First-principles data

KScTl₂I₆ in R3, neutral vacancy on the Tl sublattice (site 1 of 2), supercell of 30 atoms / LC-ωPBE / calculated gap between the highest occupied and lowest unoccupied levels: 4.328 eV / M_tot per cell: 1 μ_B / maximum local spin moment: 0.287 μ_B
rutile stannic oxide in P4₂/mnm, As at the O position, 6.25% As substitution / hybrid DFT (HSE06) / calculated gap between the highest occupied and lowest unoccupied levels: 0.912 eV / M_tot per cell: 1 μ_B / maximum local spin moment: 0.454 μ_B
stannite copper cadmium tin selenide in I4̄2m, Ir at the Cu position, 1 of 8 replaced / WC (remark: doubtful: the moment doesn't fit the electron count, so bands are partly filled on this k-mesh) / calculated gap between the highest occupied and lowest unoccupied levels: 0.000 eV
scheelite-type CaMoO4 in I41/a, As substituting for O, 1 in 16 / r2SCAN+rVV10 / calculated gap between the highest occupied and lowest unoccupied levels: 0.752 eV
In₃Ga₃As₅Sb in Pmm2 / DFT (r2SCAN) / calculated gap between the highest occupied and lowest unoccupied levels: 0.063 eV
Al₃B₃As₄Sb₂ in P3m1, S at the As position (site 2 of 4), 1 of 12 replaced / hybrid DFT (HSE06) / calculated gap between the highest occupied and lowest unoccupied levels: 0.000 eV / M_tot per cell: 1 μ_B / maximum local spin moment: 0.179 μ_B
indium(III) antimonide in P3m1, Pd at the In position, 1 of 18 replaced / DFT (PBEsol) / calculated gap between the highest occupied and lowest unoccupied levels: 0.000 eV
Sc₃BPb in R3̄m / vdW-DF3-opt1 / calculated gap between the highest occupied and lowest unoccupied levels: 0.000 eV
In₂GaSb₃ in P2₁, Al at the Ga position, 1 of 4 replaced / DFT-LDA (remark: doubtful: the k-points may have missed a band edge, or a crossing of bands) / calculated gap between the highest occupied and lowest unoccupied levels: 0.064 eV
zinc-blende HgSe in F-43m / HSEsol / calculated gap between the highest occupied and lowest unoccupied levels: 0.000 eV
arsenic(III) selenide in C2/m, Mn at the As position (6-fold site), 1 of 12 replaced / RS-DDH / calculated gap between the highest occupied and lowest unoccupied levels: 0.365 eV / M_tot per cell: 4 μ_B / maximum local spin moment: 3.958 μ_B
In₄NPAs₂ in Pm, O at the P position, 1 of 4 replaced / hybrid DFT (HSE06) / calculated gap between the highest occupied and lowest unoccupied levels: 0.000 eV
GeTe in P4/m, Ga substituting for Ge (5-fold site), 1 in 16 / DFT (r2SCAN) / calculated gap between the highest occupied and lowest unoccupied levels: 0.000 eV
Pb3SnSSe3 in Amm2, neutral Sn-on-S antisite, 32-atom cell / DFT (r2SCAN) / calculated gap between the highest occupied and lowest unoccupied levels: 0.000 eV
Cs3IrO4 in I4/mmm / hybrid DFT (HSE06) / calculated gap between the highest occupied and lowest unoccupied levels: 1.614 eV / maximum local spin moment: 0.811 μ_B
KVS2O8 in C2/m / hybrid DFT (HSE06) / calculated gap between the highest occupied and lowest unoccupied levels: 2.823 eV / maximum local spin moment: 1.866 μ_B